crystal, symmetry, method, volume [Å³ per atom]
monoclinic Na2TlPuO6, P21/c, DFT-r2SCAN, 13.7
monoclinic C18H17NO2S, P21, r2SCAN+rVV10, 9.3